[HSE03] monoclinic Sn₂MoS₆ (C2/m, monoclinic), nanosheet, 2 layers: maximum local spin moment = 0.000 Bohr magnetons
[DFT-HSE06] orthorhombic AlCrO₂Cl₂ (Pmm2, orthorhombic): maximum local spin moment = 2.470 Bohr magnetons
[LAK] rhombohedral Ag₂ReCl₆ (R-3, rhombohedral): maximum local spin moment = 2.605 Bohr magnetons
[DFT-r2SCAN] tetragonal cadmium chromium selenide (CdCr₂Se₄) (I4₁/amd, tetragonal): maximum local spin moment = 3.167 Bohr magnetons
[DFT-HSE06] chromium (Cr), slab model of the (111) surface, about 7 Å thick, with Mn for the outermost Cr (remark: doubtful): maximum local spin moment = 4.013 Bohr magnetons
[LAK] monoclinic GaAl₂GdO₆ (Cm, monoclinic): maximum local spin moment = 6.698 Bohr magnetons
[DFT-r2SCAN] monoclinic CrKSb₂S₇ (C2, monoclinic): maximum local spin moment = 2.904 Bohr magnetons
[DFT-r2SCAN] monoclinic SnMnSbAsO₈ (Cm, monoclinic): maximum local spin moment = 4.456 Bohr magnetons